{"formula": "layered perovskite praseodymium titanate", "xc": "r2SCAN shifted to the HSE06 gap", "zero-frequency electronic refractive index": 2.17, "ε_∞": 4.70, "RI at 589 nm": 2.23, "long-wavelength Δn": 0.063, "Δn(589 nm)": 0.068, "Abbe value": 28}
{"formula": "AuMg2SrSi", "sg": "I4mm", "xc": "r2SCAN", "mean Sr Bader volume [Å³]": 19.9, "mean Mg Bader volume [Å³]": 7.5, "mean Au Bader volume [Å³]": 41.7, "mean Si Bader volume [Å³]": 38.2}
{"formula": "BiSrBaSbO6", "sg": "P-1", "xc": "r2SCAN", "shear modulus [GPa]": 57.0, "Young's modulus [GPa]": 150, "Poisson's ratio": 0.31, "volumetric mass density [g/cm^3]": 7.09, "bulk modulus B [GPa]": 133, "elastic anisotropy (universal index)": 0.22}
{"formula": "Al8Ir2Ge", "sg": "C2/m", "xc": "r2SCAN", "plasma frequency ω_p [eV]": 4.15, "root-mean-square Fermi velocity [×10⁵ m/s]": 6.72, "ρλ [×10⁻¹⁶ Ω m²]": 20.8, "ħω_p,min [eV]": 3.76, "maximum Drude plasma frequency [eV]": 4.70, "figure of merit ρλ along the optimal transport axis [×10⁻¹⁶ Ω m²]": 17.9}